{"formula": "H at an O vacancy site in amorphous Sn Zn oxide with Sn and Zn in the atomic ratio 2:1", "case": "charge 0, with H bonded to Sn at 1.78 Å, Sn at 2.30 Å, and 2.62 Å from the nearest O", "xc": "DFT (r2SCAN)", "remark": "a learned potential made the glass", "QTAIM charge of H [e]": -0.42}
{"formula": "tetragonal molybdenum disilicide", "sg": "No. 139", "case": "Hᵢ center, most stable site, H next to 2 Si and 2 Mo", "xc": "DFT (r2SCAN)", "QTAIM atomic charge q(H) [e]": -0.61, "QTAIM atomic basin volume of H [Å^3]": 3.8}